When Bi₂FeO₆Ru (Cm, #8) is calculated with revTPSS, the magnetic moment is 0.6 μ_B/atom.

We ran GFN1-xTB (tight binding) on BiSe (P2₁/c, #14) (remark: doubtful: it relaxed to a cell whose proportions differ from the given one's by over 8%) and found that its relative total energy (P3̄m1 phase taken as zero) is 115.2 meV per atom.

We ran PBEsol on Hf3Co3GeSi2 (P-6) (on the lattice of Ti3Co3GeSi2) and found that its DOS within ~0.2 eV of E_F is 0.599 states/eV per atom.

When w-AlN (+0.5% (0001) biaxial strain) is calculated with PBEsol, the lowest zone-center optical phonon frequency (negative if imaginary) is 237.6 1/cm and the direction-averaged optical dielectric constant is 4.576. Experimentally, unstrained AlN (P63mc) has an electronic permittivity of 4.6.